Calculated properties

C diffusion along the coincidence interface of Rh(111) with O-terminated α-quartz SiO2(0001), lattices matched 13:4 by surface cells, in-plane rotation 13.9°, SiO2 lattice strained to fit by -1.5% and -1.5%
functional: DFT-PBEsol
remark: the same calculation in r2SCAN missed its lab check; an idealized interface
relative energy of substitutional C, referenced to the most stable C state there: 0.63 eV
relative energy of interstitial C, referenced to the most stable C state there: 0.00 eV

reaction HF + Si(OH)(OSiH3)3 → SiF(OSiH3)3 + H2O in aqueous solution, non-ionized species at 1 mol·L⁻¹ in pure water, solvent not modeled explicitly
functional: DLPNO-CCSD(T)/CBS//B3LYP-D4 plus ωB97M-V/SMD solvation
remark: checked against only a few measurements; the continuum hydrates HF too weakly
Gibbs free energy of reaction at 25 °C: -33.7 kJ/mol

β-silicon nitride, C_Si-B_Si associate, charge 0, spin 1/2, about C1 symmetry, nucleus: N with 2 Si at 1.72 Å, with the most spin
functional: PBEsol on HSE06 geometries
¹⁴N isotropic hyperfine coupling constant: 16.8 MHz
dipolar hyperfine coupling T of ¹⁴N (A∥ = A_iso + 2T): 30.9 MHz
¹⁴N NQCC: 4.15 MHz
atomic spin population (Voronoi partitioning): 0.651 electrons

reaction AlH2(EtCp)* → AlH2* + (EtCp)* on Al/Ni-terminated NiAl(110)
functional: rev-vdW-DF2
remark: the saddle has no imaginary mode on a rigid slab; the barrier may be far too high, as the path may not begin at the reactant's lowest pose; DFT didn't follow the whole path; the saddle is mainly another motion than the bond's breaking
d_TS(Al-C), breaking bond: 2.90 Å
total net Bader charge of the adsorbed species in the TS geometry: -0.21 e
ZPE(TS) − ZPE(reactant state): -0.04 eV

bare anatase TiO2(101), surface Ti atom (bonded to 5 O, and to O of the adsorbate; 0.7 Å below the adsorbate-free surface's top heavy atom) beside intact adsorbed MeOH, coverage 0.86 per nm²
functional: PBEsol ΔSCF on r2SCAN+rVV10 geometries
remark: less sure for a transition metal in a compound
Ti 2p3/2 core-level shift with respect to the substrate line: 0.04 eV

Al7BN8 [Cm], Zn on Al's site, an ordered alloy, on the 4b site with 4 N neighbours at a mean 1.90 Å
functional: r2SCAN with HSE06 band edges
remark: a further charge may be stable; this method missed its lab check
lowest thermodynamically stable charge state: -1 e

Si-terminated tetragonal WSi2(112) surface with one Si atom at 0.5 Å depth replaced by N, nitrogen relaxes away from the ideal site
functional: BEEF-vdW on rescaled rev-vdW-DF2 geometries
remark: the same calculation in rev-vdW-DF2 missed its lab check on pure metals
energy change on replacing one silicon atom with nitrogen drawn from gaseous NH3 less 3/2 H2, the removed atom going to solid silicon: 1.87 eV
segregation energy E_seg with respect to the same type of site at a depth of 4.4 Å (negative if this site is favoured): -2.36 eV

mono-H-terminated Si(100)-(2×1) (one H bonded to each dimer atom), etch step (*Ge)(*Si)(*SiH)SiF + HF(g) + H2O(g) → (*Ge)(*SiH)SiF2 + *SiH + H2O(g) (HF breaking the Si-Si back bond, with H2O as the proton's relay; Ge in place of one of the site's Si neighbours), lateral cell area of 1.18 nm²
functional: ωB97M-V//r2SCAN+rVV10
remark: not checked against measurements
coadsorption energy of the two molecules before reaction (negative = bound): -0.84 eV
energy of the separated products relative to the separated reactants: -0.92 eV
ΔE_rxn (separated reactants → adsorbed products, before desorption): -1.29 eV
reaction energy of the product desorption step: 0.37 eV